BaGeOsO6 (P312), (11-20) surface, 5.2 Å film by DFT (PBEsol) -> electron affinity 3.95 eV
O8Sb2SrZr (Cmmm, no. 65) by DFT (r2SCAN) -> hole eff. mass (directional harmonic avg.) 2.747 m₀, polycrystalline shear modulus in the Voigt-Reuss-Hill approximation 77.03 GPa, VRH Young's modulus 200.6 GPa, Poisson's ratio from the Hill-averaged bulk and shear moduli 0.302, longitudinal wave velocity of the polycrystalline aggregate 6.895 km s⁻¹, aggregate shear-wave velocity VS 3.672 km s⁻¹
Pt2Se7TeZr2 (P3m1, no. 156) by r2SCAN+D3(BJ) -> unit cell dimension a 3.790 Å, lattice parameter c 23.08 Å
Fe3Si4(0 1 0) surface (C2/m, no. 12), 9.0 Å thin film by DFT (PBEsol) (remark: doubtful: the cells may be in different spin or electronic states, so their differences needn't come from the stated change) -> density of states within about 0.2 eV of the Fermi energy 0.829 states/eV per atom, spin polarization around the Fermi energy -16.98 %
Al4MgSr (P-3m1, no. 164), Cd-on-Mg substitution, 1 out of 9 by r2SCAN+rVV10 (remark: doubtful) -> energy of substitution 0.50 eV
Ti4VPd3 (P4/mmm), (110) surface, 10.2 Å film by DFT (PBEsol) -> surface energy σ 2.09 J/m2
Ag3Sn(0001) surface (P6_3/mmc, no. 194), 9.5 Å thin film by WC -> density of states within about 0.2 eV of the Fermi energy 0.290 states/eV per atom
SbP (antimony phosphide) (P-1, no. 2), neutral P self-interstitial, simulation box of 36 atoms by r2SCAN+D3(BJ) -> density of states within about 0.4 eV of the Fermi energy 0.182 states/eV per atom
TbB6 (terbium hexaboride) (Pm-3m, no. 221), (1 1 1) surface plane, 7.1 Å thin film by hybrid DFT (HSE06) (remark: doubtful: the cells may be in different spin or electronic states, so their differences needn't come from the stated change) -> density of states within about 0.2 eV of the Fermi energy 0.065 states/eV per atom, spin polarization around the Fermi energy -5.14 %, largest atomic spin magnetic moment 6.020 μ_B
InPd3(0001) surface (P6_3/mmc, no. 194), 15.9 Å thin film by hybrid DFT (HSE06) (remark: doubtful) -> density of states within about 0.2 eV of the Fermi energy 0.276 states/eV per atom
Mo2Ta(1 1 0) surface (P4/mmm, no. 123), 6.7 Å thin film by DFT (PBEsol) -> density of states within about 0.2 eV of the Fermi energy 1.159 states/eV per atom
Co3Ga3Ge (R-3m, no. 166), neutral Ge-on-Co antisite, 28-atom supercell, elemental reference states by DFT (PBEsol) -> formation energy E_f 2.55 eV
YScN2 (P-3m1), S substituting for N (next to 6 Y), 1 in 24 by MACE-MPA-0+D3(BJ) (machine-learned potential) -> energy of substitution 0.44 eV
CsIBr2 (cesium dibromoiodide) (R-3m, no. 166) by vdW-DF3-opt1 (remark: without LO-TO splitting) -> highest optical phonon frequency at Γ 167 cm^-1
Co2Fe2NiPt(10-10) surface (P-3m1, no. 164), 7.0 Å thin film by BEEF-vdW (remark: doubtful: the cells may differ in a second way, such as a distortion that only some of them made, so their differences needn't come from the stated change) -> density of states within about 0.2 eV of the Fermi energy 0.852 states/eV per atom, spin polarization around the Fermi energy -65.05 %, largest atomic spin magnetic moment 2.834 μ_B
BSe (boron monoselenide), neutral vacant B site in a sheet, simulation box of 36 atoms by TM (remark: doubtful) -> WF 5.18 eV
BiLuO4 (P2/c, no. 13) by hybrid DFT (HSE06) (remark: doubtful) -> computed energy gap 2.33 eV
Mg5Au4Ge (P4/mmm), neutral Mg vacancy (site 2 of 3), 40-atom cell by BEEF-vdW -> density of states within about 0.4 eV of the Fermi energy 0.279 states/eV per atom
InSn(1 1 0) surface (I4_1/amd, no. 141), 5.1 Å thin film by hybrid DFT (HSE06) -> density of states within about 0.2 eV of the Fermi energy 0.435 states/eV per atom
willemite (zinc silicate) by r2SCAN+D3(BJ) -> static dielectric constant ε0 6.9; vs measured: static permittivity = 6.6 (willemite, ceramic, at microwave frequency)
KIn2ClBr2 (I4/mmm), Rb substituting for K, 1 in 5 by LAK -> computed widest band gap in the vicinity of the Fermi level 2.187 eV, computed energy of the lowest unoccupied state relative to the highest occupied state 2.187 eV
Ca3Bi3As2PSe3 (Cm) by hybrid DFT (HSE06) -> average distance between Se and its 6 nearest neighbours 3.035 Å
AlHRbSb (R3m, no. 160) by DFT (PBEsol) (remark: doubtful) -> CBM effective mass 0.38 m₀
Co3GeNb3Si2 (P-6, no. 174), Ga-on-Si substitution (next to 3 Co and 6 Nb), 16.7% Ga doping by DFT (PBEsol) -> total spin magnetic moment of the cell 3.686 μ_B, largest atomic spin magnetic moment 0.404 μ_B